Computed values

| compound | space group | system | functional | average lateral strain [%] |
|---|---|---|---|---|
| BiNa6Sb | P-6m2, hexagonal | under uniaxial strain of +0.5% in the [1-100] direction | DFT-PBE | -0.112 |